Computed values

When the magnesium zinc aluminum sulfide MgZnAl4S8 (space group F-43m) is calculated with r2SCAN, the formation energy is -1.30 eV per atom. We ran PBEsol on ThAlGa3BaN6 (space group P1) and found that its formation energy is -0.87 eV per atom. When ZrScLaBaO6 (space group C2/m) is calculated with LDA, the formation energy is -3.74 eV per atom. We ran HSE06 on beta-HfB2O5 and found that its formation energy is -2.93 eV per atom. We ran r2SCAN on the tantalum cobalt silicide Ta11CoSi4 (space group P-1) and found that its formation energy is -0.40 eV per atom. We ran r2SCAN on pyrochlore Ir2La2O7 and found that its formation energy is -2.21 eV per atom. We ran r²SCAN+U on CsTaW6SbO26N (space group R3) and found that its formation energy is -2.05 eV per atom. We ran r2SCAN on SrSn2P2 (space group R-3m) and found that its formation energy is -0.60 eV per atom. When the thorium nickel silicide ThNiSi (space group P6_3/mmc) is calculated with r2SCAN, the formation energy is -0.82 eV per atom. When the lead zirconium oxide PbZrO3 (space group P4/nmm) is calculated with HSE06, the formation energy is -2.48 eV per atom. We ran r2SCAN on CoBO3 (space group C2/c) and found that its formation energy is -1.88 eV per atom. As measured, CdTiO3 (phase not stated) has a formation enthalpy of -1231 kJ/mol (298 K). When CdTiO3 (space group Pnma) is calculated with r²SCANh, the formation energy is -2.54 eV per atom. We ran vdW-DF-cx on PdNa2TeSe (space group Imm2) and found that its formation energy is -0.70 eV per atom. When Pd3SnO8 (space group P2/m) is calculated with r2SCAN, the formation energy is -0.76 eV per atom. When AlAgP2Se3S3 (space group P-3) is calculated with HSE06, the formation energy is -0.45 eV per atom. We ran r²SCAN+rVV10 on Ag2GeTe3 (space group Cmc2_1) and found that its formation energy is -0.05 eV per atom. When ZnNi2O4 (space group I41/amd) is calculated with r²SCAN+U, the formation energy is -1.22 eV per atom. When MgSi4C4 (space group P6_3/mmc) is calculated with HSE06, the formation energy is -0.19 eV per atom. When Ba2OSe (space group Pnma) is calculated with r²SCAN+rVV10, the formation energy is -2.58 eV per atom. We ran r2SCAN on Zr3CdO (space group Pm-3m) and found that its formation energy is -1.17 eV per atom. We ran r2SCAN on the zinc aluminum zirconium nitride ZnAl2Zr7N11 (space group P31m) and found that its formation energy is -1.66 eV per atom. When HgBS (space group R-3m) is calculated with r²SCAN+rVV10, the formation energy is -0.28 eV per atom. We ran r2SCAN on filled skutterudite Fe4CeSb12 and found that its formation energy is -0.12 eV per atom. We ran r2SCAN on thortveitite-type Lu2Si2O7 and found that its formation energy is -3.48 eV per atom.